Simulation summary

crystal	theory	formation energy [eV per atom]
sillenite Bi₁₂ZrO₂₀	DFT-r2SCAN	-1.48